DFT results

| crystal | symmetry | case | theory | remark | work function [eV] |
|---|---|---|---|---|---|
| ordered Ta0.5Nb0.5W0.5Mo0.5 | P4mm | (110) slab, 9.0 Å slab | vdW-DF-C09 | - | 4.4 |
| LaRhGe (lanthanum rhodium germanide) | - | slab model of the (11-20) surface, about 8 Å thick, orientation given in the ordered crystal's axes, with silicon in place of the outermost germanium | r²SCAN | - | 3.8 |
| Ti-Mo compound Ti5Mo | P-1 | (110) slab, 10.5 Å slab | r²SCAN+SOC | - | 3.9 |
| ScHfCu | P4/nmm | (100) surface, 6.3 Å film | r²SCAN | - | 3.4 |
| Ba2Ga3Si (barium gallium silicide) | P-6m2 | (11-20) slab, 6.5 Å slab | r²SCAN | - | 3.1 |
| Mg-Pt-Ag compound Mg6Pt5Ag | P2/m | (001) slab, 6.8 Å slab | HSE06 | - | 4.3 |
| Co-Pt compound CoPt3 | - | slab model of the (111) surface, slab thickness of about 11 Å | HSE06 | - | 5.3 |
| Ta-Sn compound Ta2Sn | I4/mmm | (101) slab, 9.8 Å slab | r²SCAN+SOC | - | 3.4 |
| YPdAs (yttrium palladium arsenide) | Pnma | (100) slab, 6.9 Å slab | PBEsol | - | 2.6 |
| Ti-Mo-Co compound Ti4MoCo3 | P4/mmm | (110) slab, 6.4 Å slab | vdW-DF-C09 | - | 4.0 |
| Sc2Rh4Pt2B (scandium rhodium platinum boride) | I4/mmm | (101) slab, 13.8 Å slab | PBEsol | - | 5.0 |
| Mn-Ru-Ni-Ga compound MnRuNiGa | F-43m | (110) slab, 4.1 Å slab | PBEsol+SOC | - | 4.7 |
| BaPdCuSb2 (barium palladium copper antimonide) | P4/nmm | (100) slab, 9.3 Å slab | HSE06 | - | 3.9 |
| MnPdTe4 (manganese palladium telluride) | C2/m | (010) slab, 8.0 Å slab | HLE17 | - | 5.8 |
| Dy-Ni-In compound DyNiIn2 | Cmcm | (001) slab, 3.7 Å slab | HSE06 | - | 3.8 |
| Hf2PSe | R3m | (11-20) slab, 5.4 Å slab | HSE06 | - | 3.6 |
| Rh-Ni-Cu compound RhNiCu2 | C2/m | (010) slab, 6.4 Å slab | BLYP | - | 4.1 |
| SnBiSbTe4 | - | Pb atom occupying a Bi lattice site (Pb_Bi) in a sheet, 1 out of 4 | r²SCAN | - | 5.2 |
| PtSSe | - | I atom occupying a Se lattice site (I_Se) in a sheet, 1 out of 12 | AM05 | doubtful | 5.0 |
| Sr-Ca-Al compound SrCa2Al | - | slab model of the (110) surface, roughly 8 angstroms thick, using the ordered phase's crystallographic axes | r²SCAN | - | 2.9 |
| Cr-Mn-Al compound CrMnAl | I4mm | (100) slab, 7.1 Å slab | PBEsol | doubtful | 3.9 |
| Ag4Al3 | Cm | (010) surface, 5.9 Å film | r²SCAN | - | 4.2 |
| Sc2O (scandium oxide) | - | slab model of the (101) surface, slab thickness of about 12 Å | HISS+SOC | - | 3.2 |
| Ti2VCN2 | I4/mmm | (001) slab, 12.7 Å slab | HSE06 | - | 2.9 |
| Ti-Ag-Al compound TiAgAl2 | I-4m2 | (100) slab, 5.8 Å slab | HSE12 | - | 4.0 |
| Ag-Al compound Ag5Al3 | R3m | (11-20) slab, 5.8 Å slab | r²SCAN+D3(BJ)-ATM | - | 4.1 |
| NpPd2Si2 | I4/mmm | (100) surface, 6.0 Å film | rVV10 | not the ground state | 4.2 |
| VB2 (vanadium boride) | - | slab model of the (10-11) surface, t ≈ 8 Å, outermost V atoms replaced with Ti | HSE06 | - | 4.4 |
| Mg-Pd-Ga compound MgPdGa | P-62m | (10-10) slab, 21.3 Å slab | PBEsol | - | 4.3 |
| Ir-Rh compound IrRh3 | Pm-3m | (111) slab, 4.4 Å slab | PBEsol | - | 5.4 |
| Mg-Pd-Au compound Mg2PdAu8 | C2/m | (110) slab, 7.8 Å slab | r²SCAN | - | 4.4 |
| Ta2RuN3 (tantalum ruthenium nitride) | P-62m | (10-10) slab, 8.9 Å slab | PBEsol | - | 4.7 |